First-principles data

trigonal HfRuI6 (P-31m, no. 162), (0001) plane strained biaxially by -1.5% by HISS -> calculated smallest direct gap 3.265 eV
trigonal InAl2N3 (P3m1, no. 156), +1% uniaxial strain parallel to [0001] by DFT-r2SCAN -> calculated smallest direct gap 1.497 eV
BaZnO2 (R-3m), at 1 GPa by revPBE0 -> calculated smallest direct gap 5.478 eV
orthorhombic Rb2TeS2 (Cmc2_1, no. 36) by DFT-PBEsol -> calculated smallest direct gap 1.104 eV